First-principles data

gas-phase reaction Hf(CH3O)3Cp + SiH3NHSiH3 → Hf(N(SiH3)2)(CH3O)3 + CpH, second reactant: a molecular model of an imide bridge; surface modeled: silicon nitride
functional: ωB97X-D3(BJ)
entropy of reaction at 298 K and 1 bar: 3.6 J/(mol K)
zero-point vibrational energy contribution to the heat of reaction: -3.1 kJ/mol